First-principles data

Calculations on Be on Sc's site in ScAl7N8 (Cm) (an ordered alloy) with DD-RSH-CAM (remark: this charge state isn't settled) yield a nearest-neighbor Be-N distance (charge state +1) of 1.65 Å and a displacement of Be from the lattice site in charge state +1 of 0.48 Å.